First-principles data

* gas-phase reaction W(NtBu)2(NMe2)2 + H2O → W(NtBu)2(NMe2)(OH) + HNMe2: transition-state theory on ωB97M(2)//PBE0-D3(BJ) (remark: not checked against measurements; the barrier from the reactants' complex may be much higher) log10 of the pseudo-first-order rate constant in s⁻¹ at 100 Pa of co-reactant and 200 °C -1.4, log10 of the pseudo-first-order rate constant in s⁻¹ at 100 Pa of co-reactant and 300 °C -0.9, log10 of the pseudo-first-order rate constant in s⁻¹ at 100 Pa of co-reactant and 400 °C -0.6
* Mg_Al–V_N pair at the 180° domain wall lying in the (10-10) plane of wurtzite AlN, (10-10) IDB*, defect charge q = +2, sites (0.333, 0.667, 0) and (-0.333, 0.333, 0) referred to the non-polar parent structure, wall area per defect 93 Å²: LDA on r²SCAN+rVV10 geometries (remark: not checked against measurements; uncorrected for its images' field, which can attract the wall) E_bind (defect–wall, positive when attractive) 0.584 eV, absolute domain-to-domain energy difference of the defect 0.000 eV
* I-precovered Rh(111) (4.0 I per nm²) with adsorbed CO, lateral cell area: 1.01 nm²: r²SCAN+rVV10//rev-vdW-DF2 (remark: the same calculation in rev-vdW-DF2 missed its lab check on clean surfaces; the slab's lower magnetic state isn't used) energy of adsorption (negative = exothermic) -2.12 eV, shift in adsorption energy vs. the clean surface (positive if weaker) 0.18 eV
* amorphous InGaZnO4, O atom (bonded to 2 In and 1 Ga; to 2 In, 1 Ga and 1 Zn without the defect; 3.75 Å from the defect) at interstitial H (charge -1; as H on metal; nearest metals Ga at 1.6 Å, Zn at 2.0 Å, Ga at 2.8 Å, In at 3.0 Å and Ga at 3.3 Å): r2SCAN (remark: such values missed their lab check; a learned potential made the glass; usually not the lowest form at this charge; includes a lasting rearrangement of the glass) ¹⁷O quadrupolar coupling constant C_Q 4.91 MHz, quadrupolar asymmetry parameter η_Q 0.33
* (100)-oriented freestanding β-Ga2O3 (C2/m) film 3 cation layers thick, pristine surface, indexed using lattice parameters 12.2, 3.0 and 5.8 Å: HSE06 on r²SCAN+rVV10 geometries (remark: this method missed its lab check; the k-mesh can miss a band edge) ionization energy from the bulk VBM at the surface with the higher vacuum level 10.27 eV, bulk-based ionization potential (IP) of the surface with lower E_vac 8.07 eV
* Sn_2 cluster on α-cristobalite SiO2(101) with 4.9 single silanols per nm², best structure from the search, no reaction with the substrate: PBEsol (remark: the same calculation in r2SCAN+rVV10 missed its lab check) energy gain per atom on clustering of isolated adatoms (positive if clustering is favourable) 0.90 eV, E_(N−1) + E_1 − E_N (adsorbed clusters and isolated adatom) 1.80 eV
* a-InGaZnO (In:Ga:Zn = 1:2:1), O atom (neighbours Ga at 1.81 Å (which has 4 O), Ga at 1.92 Å (5 O), In at 2.19 Å (6 O); 1.67 Å from the defect) at an O vacancy (charge +2; the missing O was bonded to 3 Ga; nearest metals Ga at 2.0 Å, Ga at 2.1 Å, Ga at 2.2 Å, Zn at 2.7 Å and Zn at 3.1 Å), smeared by 1 eV, energy axis anchored to the peak position measured for ZnO: r²SCAN with a full core hole (remark: not checked against measurements; a learned potential made the glass) cross section at the 1st of 3 maxima in the O K-edge NEXAFS spectrum 1.39 Mb, maximum cross-section σ_max of O K-edge absorption peak 2 of 3 0.64 Mb, σ_peak (O K-edge XAS, peak 3 of 3) 0.52 Mb
* molybdenum phosphide (MoP) (space group P-6m2, #187), unsupported 0.48-nm-thick nanosheet with (0001) faces, made, 3-atomic-layer slab with two P-terminated surfaces: r2SCAN separation of atomic planes 1 and 2 from the top after relaxation 1.590 Å, separation of atomic planes 2 and 3 from the top after relaxation 1.590 Å
* isolated neutral B–Kr diatomic system, energy: CM frame, scattering: classical, potential: repulsive part, state: lowest found: scalar-relativistic CCSD(T) (remark: not checked against measurements) momentum-transfer cross section at 100 eV 2.53 Å², momentum-transfer cross section at 300 eV 1.32 Å², momentum-transfer cross section at 1000 eV 0.569 Å², momentum-transfer cross section at 3000 eV 0.229 Å²
* the gas-phase dissociative electron attachment e⁻ + AlMe2(NSi2H6) → AlMe(NSi2H6) + CH3⁻: CCSD(T)//ωB97X-D3(BJ) (remark: not checked against measurements) minimum energy thermochemically required for the reaction at 0 K 3.50 eV
* CCHCHC_ads → CHCHC_ads + C_ads step on Si-terminated TiSi2(111) with the C54 structure: harmonic transition-state theory on rev-vdW-DF2 (remark: this method missed its lab check on barriers; the surface itself rearranges; a much lower path may exist) log10 k_f(200 °C) in s⁻¹ 1.5, log10 k_f(300 °C) in s⁻¹ 3.6, log10 k_f(400 °C) in s⁻¹ 5.1, log10 of the site-normalized backward rate constant in s⁻¹ at unit coverages, 300 °C 2.1
* In2O3 in the amorphous phase, In atom (bonded to 6 O at 2.10 to 2.30 Å) (the higher in coupling of 2 such), quenched sample no. 1, free of defects: LAK on r²SCAN geometries (remark: such values missed their lab check, which had only other elements; a learned potential made the glass) nuclear quadrupole interaction constant C_Q(¹¹⁵In) 178 MHz
* silicon (Si) (space group Fd-3m, #227), copper interstitial at a coherent twin boundary (CTB) lying on (111), charge q = +1, vs. its ground-state bulk site: HSE06 on r²SCAN geometries (VASP) (remark: not checked against measurements) E_seg (2.8 Å from the fault midplane, coordinated by 4 Si) -0.023 eV
* atomic Al adsorbed on Al-terminated θ-CuAl2(001) precovered with 10.9 Al per nm², 1.46 nm² cell: RPBE//rev-vdW-DF2 (remark: the same calculation in rev-vdW-DF2 missed its lab check on clean surfaces; an adsorbed state may be short-lived) E_f vs. bulk Al -0.04 eV, shift in adsorption energy vs. the clean surface (positive if weaker) -0.08 eV
* 3C-SiC (F-43m) with Sb on 6.25% of the Si sites (3.0×10²¹ cm⁻³), periodic array of neutral dopants, at the undoped r2SCAN lattice, no spin-orbit coupling: TASK on r²SCAN geometries (remark: the same calculation in HSE06 missed its lab check) calculated energy gap change due to doping, between the band edges of host character -0.089 eV
* rock-salt ZrN (space group Fm-3m), Mg on Zr's site: PBEsol (remark: not checked against measurements) change in defect formation energy at -1.5% volumetric strain under hydrostatic deformation -64 meV, change in defect formation energy at +1.5% volumetric strain under hydrostatic deformation 56 meV, strain-induced change in formation energy, (001) biaxial strain of -2% -179 meV, strain-induced change in formation energy, (001) biaxial strain of +2% 82 meV, ΔE_f at -1% strain under uniaxial stress along [100] -34 meV, ΔE_f at +1% strain under uniaxial stress along [100] 21 meV
* P_Ni defect 1.4 Å beneath the Al-terminated (100) surface of NiAl: r²SCAN+rVV10 on rescaled rev-vdW-DF2 geometries (remark: the same calculation in rev-vdW-DF2 missed its lab check on pure metals; metastable, as the impurity lies over 1 eV lower away from the site) ΔE_seg (this site minus the equivalent site at 4.3 Å depth) -0.44 eV
* pristine RuAl (110) facet, Ru atom (in C14H17Ru; bonded to 8 C, and to 2 Al and Ru of the surface) of reacted Ru(EtCp)2 (split into C14H17Ru (on Al and Ru) and H (on Ru)), θ = 1.00 nm⁻²: r²SCAN ΔSCF on r²SCAN+rVV10 geometries (remark: its lab check passed, but had no case like this; other products may be lower; less sure for a transition metal in a compound) E_B(Ru 3d5/2) − E_B(substrate Ru 3d5/2) 1.35 eV, initial-state component of the Ru 3d5/2 binding energy shift with respect to the substrate line 1.19 eV, Ru 3d5/2 final-state shift vs. the substrate line 0.16 eV
* diffusion of the Sc self-interstitial along the coincidence interface of Al3Sc(111) with O-terminated α-quartz SiO2(0001), matched at 3:4 surface cells, rotated by 30°, SiO2 strained by 1.7% and 1.7%: PBEsol (remark: the same calculation in r2SCAN missed its lab check; an idealized interface; metastable, as the host can rebuild around the defect; a path might leave an antisite behind; may depend on the cell's width; the defect's lowest form includes an antisite, and might come apart; a lower structure may exist) lowest-direction migration energy relative to bulk 1.21 eV, migration barrier in the easiest direction minus the bulk's, plus the segregation energy -3.37 eV
* isolated neutral Se–Ag diatomic system, lowest electronic state found, relative to the separated-atom limit: scalar-relativistic ωB97M-V (remark: not checked against measurements) interaction potential at an internuclear distance of 0.7 Å 763.8 eV, interaction potential at an internuclear distance of 0.8 Å 471.6 eV, interaction potential at an internuclear distance of 0.9 Å 291.7 eV, interaction potential at an internuclear distance of 1 Å 178.8 eV, interaction potential at an internuclear distance of 1.1 Å 110.4 eV, interaction potential at an internuclear distance of 1.2 Å 69.06 eV
* neutral Si–Ge bond hydrolysis in Si(OH)3–GeH3 (SiGe cluster model) in water, associative reaction in pure water with 3 more waters included explicitly: ωB97M-V/SMD//B3LYP-D4 (remark: this method missed its lab check; ωB97M-V's barriers for Ge and SiGe are far above those from measured etch rates) free energy of activation ΔG_act (25 °C, max. rise from reactants or any prior minimum) 79.6 kJ mol⁻¹, log10 of the reaction rate per bond in 1/s from the Eyring equation for pure water at 25 °C -1.1
* indium phosphide (InP), P interstitial (P_i), charge-state-specific ground-state geometry: r2SCAN (remark: one charge would lose its carrier to a band) acceptor level (0/-1) above E_v 1.04 eV, pressure derivative of the (0/-1) level position above the valence-band maximum 1 meV/GPa, pressure derivative of the (0/-1) level depth below the conduction-band minimum 85 meV/GPa
* a-InGaZnO (In:Ga:Zn = 1:3:2), O atom (bonded to 2 Ga and 2 Zn; 3.24 Å from the defect) at interstitial H (charge -1; as H on metal; nearest metals Zn at 1.9 Å, In at 1.9 Å, Ga at 2.6 Å, In at 2.8 Å and Zn at 2.8 Å): LAK on r²SCAN geometries (remark: such values missed their lab check; a learned potential made the glass; usually not the lowest form at this charge; includes a lasting rearrangement of the glass) ¹⁷O quadrupolar coupling constant C_Q 2.77 MHz
* dissociative electron attachment to gas-phase SbH2(NH2) yielding H⁻ and SbH(NH2): PBE0-D3(BJ)//ωB97X-D3(BJ) (remark: not checked against measurements) minimum energy thermochemically required for the reaction at 0 K 2.01 eV
* rupture of the Si–N linkage upon OH⁻ attack on SiF3–NHSiH3 (a molecular model of silicon nitride) in aqueous media, 1 M etchant, 3 more waters treated explicitly, associative channel: DLPNO-CCSD(T)/CBS//B3LYP-D4 plus ωB97M-V/SMD solvation (remark: this method missed its lab check) relative Gibbs energy of the pre-reactive complex (25 °C, separated reactants as zero) 5.2 kJ mol⁻¹, Gibbs energy of activation for TS1 measured from the separated reactants (Si-O formation and H transfer, 25 °C) 37.4 kJ mol⁻¹, relative Gibbs energy of intermediate 1 (adduct, 25 °C, separated reactants = 0) -71.5 kJ mol⁻¹, G(TS2) − G(separated reactants) for H transfer at 25 °C -5.1 kJ mol⁻¹, ΔG of the second intermediate vs. separated reactants (adduct, 25 °C) -11.1 kJ mol⁻¹, Gibbs energy of the third reaction intermediate (adduct) minus the summed Gibbs energies of the individual reactants at 25 °C -37.2 kJ mol⁻¹
* 2×1-reconstructed clean Si(001), reaction SiH4(g) → SiH3* + H* (dissociative adsorption) at neighbouring atoms of two dimers in one row (bare Ge and bare Ge), lateral cell area of 2.36 nm²: HSE06-D3(BJ)//r²SCAN+rVV10 (remark: not checked against measurements; a state with two lone dangling bonds may have a lower, spin-polarized form) ΔE_rxn from the separated reactants to the product -1.54 eV
* the reaction Al(EtCp)Cl2* → Al(EtCp)Cl* + Cl* on Al/Co-terminated CoAl(110): RPBE//rev-vdW-DF2 barrier height from the adsorbed reactant to the transition state 0.11 eV, saddle-point energy with respect to the gaseous reactant -1.00 eV
* excess oxygen atom in a-MoN, single supercell, lowest-energy position, d(Mo) = 2.07, 2.07, 2.15, 2.22 Å: r2SCAN (remark: a learned potential made the glass) Bader effective charge of O -1.14 e, approx. partial volume V_O 2.4 Å^3, maximum host-atom displacement d_max (found for molybdenum) 0.26 Å
* one Ni adatom on free-standing monolayer h-BN with a Stone-Wales defect: HSE06+rVV10 on r²SCAN+rVV10 geometries (remark: not checked against measurements; the atom heals the defect) through-layer migration barrier for an atom landing on the upper face, relative to its landing site 0.86 eV, bottom-to-top penetration barrier (E_b) from the as-landed adsorbed state 1.11 eV
* amorphous HfO2 and amorphous SiO2 between TiN(001) electrodes with 1.7 more O per nm², O atom (bonded to 2 Hf at 2.03 to 2.13 Å and 1 Ti at 2.08 Å; 2.8 Å from the defect's centre; 2.1 Å into the amorphous HfO2 from the electrode's outer plane) at an O vacancy (2.1 Å into the amorphous HfO2 from the electrode's outer plane) in a stack: LAK ΔSCF on r²SCAN geometries (remark: atoms' shifts narrowly missed their lab check; one small model of the interface; includes a wider rearrangement of the stack; atoms move off their sites; the oxide's binding energies are probably too high) O 1s BE (vs. E_F, calibrated to one measured line) 530.54 eV
* AlP (space group F-43m), 90° Shockley partial, Burgers vector 1/6⟨112⟩, line along ⟨110⟩, glide plane (111), core structure: glide set, with the single-period reconstruction, dipole array with cores 19 Å apart: r2SCAN (remark: the same calculation in HSE06 missed its lab check; the cell has little or no gap, so it may not be converged; bands overlap or are partly filled) topmost filled level over both cores, measured from the top of the bulk valence band, at a bulk gap of 1.92 eV 1.17 eV, lowest unoccupied level relative to the bulk VBM (over both cores, bulk band gap 1.92 eV) 1.16 eV
* adsorbed NH on the (10-11) surface of ruthenium, lateral cell area: 0.93 nm²: RPBE//rev-vdW-DF2 mean formation energy per adsorbate at 13.0 per nm², against NH3(g) and H2(g) 0.41 eV, mean formation energy per adsorbate at 15.1 per nm², against NH3(g) and H2(g) 0.72 eV